Calculated properties

BaIn4Ge2 (space group #136) by HSE06 -> average DOS within approximately ±0.4 eV of the Fermi level 0.408 states/eV per atom
CsCl-type PdIn, Ru replacing Pd, 1 out of 16 by r²SCAN -> average DOS within approximately ±0.4 eV of the Fermi level 0.319 states/eV per atom
Y3Au2Al3 (space group P31m), Ni substituting for Au, 1 in 6 by r²SCAN -> average DOS within approximately ±0.4 eV of the Fermi level 0.589 states/eV per atom
In3SnBi (space group P-1), Pb substituting for Sn, 1 in 6 by r²SCAN -> average DOS within approximately ±0.4 eV of the Fermi level 0.382 states/eV per atom
Ta3Si5C8 (space group #156), N replacing C (site 3 of 8), dopant: N, 12.5% by PBEsol+SOC -> average DOS within approximately ±0.4 eV of the Fermi level 0.335 states/eV per atom
BaPtGaSn2 (space group #107), Sb replacing Sn, dopant: Sb, 5% by HSE06 -> average DOS within approximately ±0.4 eV of the Fermi level 0.302 states/eV per atom
MgSn2HgTe4 (space group #10), neutral interstitial Li atom, supercell of 32 atoms by vdW-DF3-opt1 -> average DOS within approximately ±0.4 eV of the Fermi level 0.303 states/eV per atom
Pt2Si3 (space group #194), Pb replacing Pt, dopant: Pb, 25% by r²SCAN -> average DOS within approximately ±0.4 eV of the Fermi level 0.282 states/eV per atom
V6RhSi (space group Pm-3), As substituting for Si, 1 in 4 by HISS -> average DOS within approximately ±0.4 eV of the Fermi level 0.665 states/eV per atom
Zr5Ge4 (space group #193) by optPBE-vdW -> average DOS within approximately ±0.4 eV of the Fermi level 0.539 states/eV per atom
Ca2Co4Ga5Ge (space group Cm), close pair by PBEsol -> average DOS within approximately ±0.4 eV of the Fermi level 0.639 states/eV per atom, defect–defect interaction energy (negative if attractive) -0.100 eV
Fe12CoGe3 (space group #221) by WC -> average DOS within approximately ±0.4 eV of the Fermi level 1.065 states/eV per atom, electron spin polarization in an energy window around E_F -9.05 %, highest spin magnetic moment among all atomic sites 2.378 μB
ScOsGe (space group #189), neutral Os on the Ge site (next to 6 Os and 3 Sc), supercell of 27 atoms by PBEsol -> average DOS within approximately ±0.4 eV of the Fermi level 0.451 states/eV per atom
Bi2Sb3GaTe9 (space group Cm) by N12 -> average DOS within approximately ±0.4 eV of the Fermi level 0.186 states/eV per atom
D03-ordered Fe3Al by LDA -> average DOS within approximately ±0.4 eV of the Fermi level 1.159 states/eV per atom, electron spin polarization in an energy window around E_F -20.41 %, highest spin magnetic moment among all atomic sites 2.317 μB [observed: ordered moment 1.46 μB (for Fe, Fe II site, average)]
Y5Te (space group #123), P replacing Te, 1 out of 4 by r²SCAN -> average DOS within approximately ±0.4 eV of the Fermi level 1.310 states/eV per atom
RhPtSi (space group #216) by HSE06 -> average DOS within approximately ±0.4 eV of the Fermi level 0.260 states/eV per atom
BaSrSi3 (space group #38) by LDA -> average DOS within approximately ±0.4 eV of the Fermi level 0.487 states/eV per atom
Ba2Au2SnAs (space group #187), neutral Au vacancy (next to 3 As), supercell of 24 atoms by MS0 -> average DOS within approximately ±0.4 eV of the Fermi level 0.533 states/eV per atom
ZrAu2Al (space group Fm-3m) by TM -> average DOS within approximately ±0.4 eV of the Fermi level 0.361 states/eV per atom
YScCSe (space group #164), Si replacing C (next to 6 Sc), 1 out of 8 by r²SCAN -> average DOS within approximately ±0.4 eV of the Fermi level 0.088 states/eV per atom
Sc2Pd2Pb (space group P4/mbm), neutral N interstitial, 30-atom cell by HSE06 -> average DOS within approximately ±0.4 eV of the Fermi level 0.410 states/eV per atom
TiAgZn6 (space group #123), Zr replacing Ti, 1 out of 4 by r²SCAN -> average DOS within approximately ±0.4 eV of the Fermi level 0.332 states/eV per atom
Bi5S8 (space group F-43m), P substituting for S (3-fold site), 1 in 16 by HSE06 (remark: doubtful: the cells may differ in a second way, such as a distortion that only some of them made, so their differences needn't come from the stated change) -> average DOS within approximately ±0.4 eV of the Fermi level 0.189 states/eV per atom
HfIrGe (space group #186), neutral Hf vacancy, supercell of 36 atoms by HSE06 -> average DOS within approximately ±0.4 eV of the Fermi level 0.462 states/eV per atom
Y8CoAu2 (space group #12) by PBEsol -> average DOS within approximately ±0.4 eV of the Fermi level 0.925 states/eV per atom
CaMg14Zr (space group #187), neutral Mg vacancy (next to 1 Ca, 10 Mg and 1 Zr), supercell of 32 atoms by PBEsol (remark: doubtful) -> average DOS within approximately ±0.4 eV of the Fermi level 0.537 states/eV per atom
Sc4Ir2In (space group #166), Pt replacing Ir, 1 out of 8 by optB88-vdW -> average DOS within approximately ±0.4 eV of the Fermi level 0.625 states/eV per atom
Nb5Si3 (space group #69), Y replacing Nb (site 3 of 3), 1 out of 20 by PBEsol -> average DOS within approximately ±0.4 eV of the Fermi level 0.406 states/eV per atom
Fe6Co2Pd3Ni (space group P4mm) by OFR2 -> average DOS within approximately ±0.4 eV of the Fermi level 0.725 states/eV per atom, electron spin polarization in an energy window around E_F -58.34 %, highest spin magnetic moment among all atomic sites 3.002 μB
CsCl-type LaAg, In replacing Ag, 1 out of 16 by HSE06 -> average DOS within approximately ±0.4 eV of the Fermi level 0.791 states/eV per atom
Zr2TiN (space group #71), neutral interstitial C atom, supercell of 36 atoms by r²SCAN -> average DOS within approximately ±0.4 eV of the Fermi level 0.636 states/eV per atom